1. initially clean Cu2O(111) with 0.8 nm⁻² of O replaced, each by 2 Cl, 1.24 nm² cell: r2SCAN+rVV10 (remark: a rebuilt layer, which a real surface needn't reach; from a provisional projection; its electronic state is in doubt) mean ICOHP of the intact back bonds to Cu, O before the modification (surface Cu bonded to 1 Cl of the added atoms) -1.31 eV, mean ICOHP of the intact back bonds to Cu, O after the modification (surface Cu bonded to 1 Cl of the added atoms) -1.20 eV